Computed values

With HSE06, we obtain for an Ir dopant on a Sc site in monoclinic ScAl7N8 (Cm) (chemically ordered alloy) a full width at half maximum of the emission band at 300 K for electron capture at charge +1 of 0.63 eV.

Calculations on a Mo interstitial in cristobalite-like germanium(IV) selenide (I-42d) with HSE06 (remark: a lower state may be missing; this method missed its lab check on levels) yield a full width at half maximum of the emission band at 300 K for electron capture at charge +2 of 0.23 eV.

Calculations on a C dopant on an In site in cubic InAl3As4 (P-43m) (chemically ordered alloy) with DD-RSH-CAM (remark: this method missed its lab check on levels) yield a free-to-bound emission linewidth at 300 K (hole capture in charge state 0) of 0.26 eV.

Calculations on a W interstitial in zinc-blende ZnS (F-43m) with DD-RSH-CAM (remark: a lower state may be missing; this method missed its lab check on levels) yield a free-to-bound emission linewidth at 300 K (hole capture in charge state +1) of 0.33 eV.

Calculations on a W dopant on an Al site in rhombohedral lanthanum aluminum oxide (R-3c) with HSE06 yield a free-to-bound emission linewidth at 300 K (hole capture in charge state +2) of 0.71 eV.

With HSE06, we obtain for an As dopant on a Mg site in cubic Mg3CdTe4 (P-43m) (chemically ordered alloy) a free-to-bound emission linewidth at 300 K (hole capture in charge state 0) of 0.51 eV.

Calculations on a Ce dopant on an Al site in monoclinic InAl7N8 (Cm) (ordered alloy, Wyckoff position 2a, coordinated by 4 N at an average distance of 1.91 Å) with HSE06 (remark: not checked against measurements) yield a full width at half maximum of the emission band at 300 K for electron capture at charge +1 of 0.60 eV.

With HSE06, we obtain for Re on Dy's site in Dy2O3 (Ia-3) (on the 8a site with 6 O neighbours at a mean 2.28 Å) a full width at half maximum of the emission band at 300 K for electron capture at charge +2 of 0.68 eV.

With DD-RSH-CAM, we obtain for a Pb dopant on a Ga site in cubic GaAl3P4 (P-43m) (chemically ordered alloy) (remark: this method missed its lab check on levels) a free-to-bound emission linewidth at 300 K (hole capture in charge state 0) of 0.27 eV.

With HSE06, we obtain for a Cr dopant on a Ga site in luzonite-type Ga3AlAs4 (chemically ordered alloy) (remark: this method missed its lab check on levels) a full width at half maximum of the emission band at 300 K for electron capture at charge 0 of 0.22 eV.

Calculations on a vanadium dopant on a Mg site in magnesium aluminium oxide spinel (Fd-3m) with DD-RSH-CAM (remark: this method missed its lab check on levels) yield a free-to-bound emission linewidth at 300 K (hole capture in charge state 0) of 0.88 eV.

Calculations on a Co interstitial in LiNbO3-type lithium metatantalate with HSE06 (remark: a lower state may be missing; this method missed its lab check on levels) yield a free-to-bound emission linewidth at 300 K (hole capture in charge state +1) of 0.70 eV.

With HSE06, we obtain for a Sb dopant on an Al site in cubic Ga7AlAs8 (F-43m) (chemically ordered alloy) a free-to-bound emission linewidth at 300 K (hole capture in charge state +1) of 0.26 eV.

Calculations on a Bi dopant on a Zn site in orthorhombic MgZnO2 (Pmc2_1) (chemically ordered alloy) with HSE06 yield a full width at half maximum of the emission band at 300 K for electron capture at charge +2 of 0.60 eV.

Calculations on a Co dopant on a Zn site in cubic Zn4SeS3 (P-43m) (chemically ordered alloy) with HSE06 (remark: this method missed its lab check on levels) yield a free-to-bound emission linewidth at 300 K (hole capture in charge state -1) of 0.30 eV.

Calculations on a Cr dopant on a Zn site in cubic MgZn7Se8 (F-43m) (chemically ordered alloy, 4b site, 4 Se neighbors, mean bond length 2.47 Å) with DD-RSH-CAM (remark: this method missed its lab check on levels) yield a full width at half maximum of the emission band at 300 K for electron capture at charge +1 of 0.37 eV.

Calculations on a Bi dopant on an Al site in tetragonal InAlP2 (P-4m2) with DD-RSH-CAM yield a full width at half maximum of the emission band at 300 K for electron capture at charge +1 of 0.24 eV.

With HSE06, we obtain for a Sr dopant on a B site in monoclinic Al7BN8 (Cm) (chemically ordered alloy) (remark: a charge may not be stable; not checked against measurements) a full width at half maximum of the emission band at 300 K for electron capture at charge 0 of 0.62 eV.

With DD-RSH-CAM, we obtain for Rh on Ca's site in CaF2 (Fm-3m) a free-to-bound emission linewidth at 300 K (hole capture in charge state -1) of 0.86 eV.

With HSE06, we obtain for a Nb dopant on an Al site in cubic Ga3AlP4 (P-43m) (chemically ordered alloy) a full width at half maximum of the emission band at 300 K for electron capture at charge +1 of 0.21 eV.

Calculations on a Mn dopant on an Al site in cubic Al4Sb3As (P-43m) (chemically ordered alloy) with DD-RSH-CAM (remark: not converged with the cell's size; this method missed its lab check on levels) yield a full width at half maximum of the emission band at 300 K for electron capture at charge 0 of 0.23 eV.

Calculations on a Mn interstitial in c-boron monophosphide with DD-RSH-CAM (remark: a lower state may be missing; this method missed its lab check on levels) yield a full width at half maximum of the emission band at 300 K for electron capture at charge +2 of 0.22 eV.

Calculations on a Pd dopant on a Hf site in HfZrO4 (hafnium zirconate) (Cmmm) with DD-RSH-CAM (remark: a charge may not be stable) yield a full width at half maximum of the emission band at 300 K for electron capture at charge -1 of 0.84 eV.

Calculations on Mn on Al's site in YAl3N4 (Cm) (an ordered alloy, on the 2a site with 4 N neighbours at a mean 1.95 Å) with HSE06 (remark: this method missed its lab check on levels) yield a full width at half maximum of the emission band at 300 K for electron capture at charge 0 of 0.64 eV.